Computed values

optB88-vdW//rev-vdW-DF2 predicts that loss of a C atom from CNH* to the Al-terminated Ni2Al3(10-11) surface, leaving NH* + C* (remark: not checked against measurements) has a reaction energy (each species adsorbed separately) of -1.68 eV. DFT-HSE06 gives a nitrogen atom occupying an oxygen lattice site neighboring a gallium atom occupying an indium lattice site (NO–GaIn) in bixbyite indium sesquioxide (Ia-3, no. 206) (charge +3, spin 1, on the In site with 6 O at a mean 2.19 Å, about C1 symmetry, nucleus: Ga with 4 O at 1.89 to 1.97 Å and 1 N at 2.06 Å, part of the defect, 2.06 Å from the atom with the most spin) (remark: the ground state is unsure) a quadrupole coupling eQVzz/h of ⁶⁹Ga of 50.7 MHz, a field-gradient asymmetry η of 0.38, a net spin on the atom (in its Voronoi cell) of 0.044 electrons, a net s spin on the atom (in its PAW sphere) of 0.008 electrons, a net p spin on the atom (in its PAW sphere) of 0.030 electrons and a net d spin on the atom (in its PAW sphere) of 0.015 electrons. HSE06 on r2SCAN geometries predicts that an O atom (bonded to 4 In; 3.83 Å from the defect) at interstitial H (charge -1; as H on metal; nearest metals In at 1.8 Å, Zn at 2.0 Å, In at 2.6 Å, Ga at 3.0 Å and Ga at 3.2 Å) in In-Ga-Zn oxide (amorphous, 4:1:1 metal atomic ratio) (remark: such values missed their lab check; a learned potential made the glass; usually not the lowest form at this charge) has a quadrupole coupling C_Q of ¹⁷O of -2.09 MHz. DFT-HSE06 predicts that a chromium atom occupying a germanium lattice site (CrGe) in zinc-blende Ge0.5Si0.5 (ordered model, q = -1, spin moment 3 μB) (remark: rough, as its electronic state depends on the k-points; rough, as an atom is too loosely held to be harmonic) has an on-site force constant of Cr (softest direction) of 9.1 eV/Å², an on-site force constant of Cr (intermediate direction) of 9.1 eV/Å² and an on-site force constant of Cr (stiffest direction) of 12.8 eV/Å². RPBE on r2SCAN geometries gives gallium diffusion by exchange with a vacancy in Ti2CN (I4_1/amd, no. 141) (ordered compound, not a random alloy, X_Ti–V_Ti pair (X = migrating atom)) (remark: the same calculation in r2SCAN missed its lab check) an activation energy of diffusion at a fixed vacancy concentration of 3.72 eV. RPBE ΔSCF on r2SCAN+rVV10 geometries predicts that an I atom (in a molecule with no bond to the surface; bonded to Hf; one of 4 alike) of intact adsorbed HfI4 on Ru(0001), with a full layer of H in fcc hollows (coverage 0.99 per nm²) (remark: its lab check passed, but had no case like this; a charge-transfer final state, so the main line may lie higher) has a core-level I 3d5/2 binding energy (from the Fermi level, calibrated to one measured line) of 620.12 eV. DFT-HSE06 predicts that Au on Si's site next to interstitial Fe in diamond cubic Si (Fd-3m) (in its lowest form at each charge) (remark: the spin is unsure) has a lowest principal value of the elastic dipole (positive if it expands the crystal) (charge 0) of -2.0 eV, a middle principal value of the elastic dipole (positive if it expands the crystal) (charge 0) of 7.5 eV and a highest principal value of the elastic dipole (positive if it expands the crystal) (charge 0) of 10.0 eV. r2SCAN on HSE06 geometries predicts that antisite phosphorus on the indium sublattice neighboring a carbon atom occupying a phosphorus lattice site (PIn–CP) in InP (indium monophosphide) (charge 0, spin 1/2, about Cs symmetry, nucleus: P with 3 In at 2.56 to 2.58 Å and 1 P at 2.60 Å, with the most spin) (remark: the isotropic part lacks core polarization) has an isotropic ³¹P hyperfine coupling a of 752 MHz and an axial ³¹P hyperfine coupling b (A∥ = a + 2b) of 60.7 MHz. LAK ΔSCF on r2SCAN geometries predicts that a Ga atom (neighbours O at 1.88, 1.89, 1.93 and 1.98 Å; H at 1.68 Å; nearest metal Ga at 2.78 Å; 1.68 Å from the defect) at interstitial H (charge -1; as H on metal; nearest metals Ga at 1.7 Å, Ga at 1.8 Å, Ga at 2.8 Å, Ga at 3.0 Å and Ga at 3.6 Å) in a-GaZnO (Ga:Zn = 5:1) (remark: not checked against measurements; a learned potential made the glass; usually not the lowest form at this charge; includes a lasting rearrangement of the glass; without the cell's charged background, about 0.2 eV higher per unit of positive charge) has a core-level Ga 2p binding-energy shift (relative to its element's mean in the defect-free film) of -0.34 eV. ωB97M-V//r2SCAN+rVV10 predicts that the reaction Cd* + 2 F* + C2H6(g) → Cd vacancy + CdF(C2H5)(g) + HF(g) at a top Cd atom (originally bonded to 7 F) on (111) CdF2 surface (1.50 nm² surface cell) (remark: r2SCAN+rVV10 missed its lab check on which materials etch) has an overall reaction energy per atom removed of 5.26 eV. HSE06 (relaxed in HSE06) gives substitutional Cl on the O site in amorphous Ga-Zn-O (Ga:Zn = 2:1) (host O site with Ga/Zn/Zn/Ga neighbours originally at 1.94/1.97/1.98/2.13 Å) (remark: a learned potential made the glass; not checked against measurements; one site in one model) a reaction energy of filling the O vacancy (negative if favourable) (from ½Cl2, charge 0 when empty and +1 when filled, Fermi level at the conduction band minimum) of -1.72 eV and a reaction energy of filling the O vacancy (negative if favourable) (from ½Cl2, charge +2 when empty and +1 when filled, Fermi level at the conduction band minimum) of -2.50 eV. RPBE//rev-vdW-DF2 gives the formation of SiH2N(CH3)2* and H* from SiH3N(CH3)2* on the Ni/Si-terminated NiSi(111) slab with CO preadsorbed at a surface density of 8.6 nm⁻² (surface cell area 1.16 nm²) (remark: the surface itself rearranges; the barrier may be too high, as the path starts above the reactants' lowest state; the layer rearranges into a higher form than its reference, and a lower one may exist; the reactant is unbound in this method, so this means little) an activation barrier from the adsorbed reactant of 1.20 eV. HSE06 on r2SCAN geometries predicts that a Ga atom (bonded to 4 O; 3.67 Å from the defect) at an O vacancy (charge +2; the missing O was bonded to 3 In and 1 Ga; nearest metals In at 2.1 Å, Ga at 2.4 Å, In at 2.5 Å, In at 2.7 Å and Ga at 3.3 Å) in a-InGaO (In:Ga = 3:1) (remark: such values missed their lab check; a learned potential made the glass) has a quadrupole coupling C_Q of ⁷¹Ga of -24.7 MHz. r2SCAN+rVV10 on rev-vdW-DF2 geometries gives an ordered monolayer of the phosphonic acid C8H19O3P (R-PO(OH)2 → RPO3H* + ½ H2, R = octyl) on Pt(111) (clean surface) (remark: this kind of calculation missed its lab check; at one density or more, includes a rearrangement of the surface) a packing density with the lowest energy per molecule (out of 3.75, 4.28 and 5) of 3.75 molecules/nm². LAK ΔSCF on r2SCAN geometries gives an added F atom (bonded to 1 Al at 1.90 Å and 4 Ti at 2.13 to 2.17 Å; 4.1 Å into the electrode from the electrode's outer plane) at interstitial F (4.1 Å into the electrode from the electrode's outer plane) in a stack of monoclinic HfO2(001) sandwiched between Ti3AlC(001) electrodes (remark: atoms' shifts narrowly missed their lab check; one small model of the interface; the stack's own moments are left out) a core-level F 1s binding energy (from the Fermi level, calibrated to one measured line) of 687.48 eV. r2SCAN on HSE06 geometries predicts that a lutetium atom occupying a hafnium lattice site neighboring a carbon atom occupying an oxygen lattice site (LuHf–CO) in monoclinic hafnium dioxide (P2_1/c, no. 14) (charge 0, spin 1/2, on the O site with 3 Hf at a mean 2.08 Å, about C1 symmetry, nucleus: Hf with 7 O at 2.04 to 2.24 Å, 3.14 Å from the atom with the most spin) (remark: the isotropic part lacks core polarization) has an isotropic ¹⁷⁷Hf hyperfine coupling a of 24.7 MHz and an axial ¹⁷⁷Hf hyperfine coupling b (A∥ = a + 2b) of 1.58 MHz.